DFT results

Crystal & Space group & Case & Functional & Result \\
\hline
zinc sulfide ZnS & P6$_{3}$mc, hexagonal & - & DFT-r2SCAN & max. EO coefficient r$_{ij}$ 2.08 pm/V; (n³r)_max 26.4 pm/V; maximum n³r/ε with ε along the applied field 3.09 pm/V \\
Si$_{3}$C & P$\bar{4}$m2, tetragonal & Si 2p core-level photoemission, reference: silicon, in space group 227 & DFT-r2SCAN & binding energy below the Fermi energy 99.31 eV; core-level shift (CLS) 0.52 eV; core-level binding energy shift due to initial-state effects 0.47 eV; final-state contribution to the CLS 0.04 eV \\
Ca2ScSbO6 & P21/c & - & DFT-r2SCAN & square root of the per-axis mean-square displacement (MSD) of Ca at 0 K 0.048 Å; square root of the per-axis mean-square displacement (MSD) of Sc at 0 K 0.039 Å; square root of the per-axis mean-square displacement (MSD) of Sb at 0 K 0.028 Å; square root of the per-axis mean-square displacement (MSD) of O at 0 K 0.056 Å \\
calcite-type InBO$_{3}$ & - & p-type carriers & r²SCAN + spin-orbit coupling & Seebeck coefficient (1e+18 cm⁻³ doping, 300 K) 737 μV K⁻¹; Seebeck coefficient (1e+19 cm⁻³ doping, 300 K) 539 μV K⁻¹; Seebeck coefficient (1e+20 cm⁻³ doping, 300 K) 343 μV K⁻¹; Seebeck coefficient (1e+21 cm⁻³ doping, 300 K) 161 μV K⁻¹ \\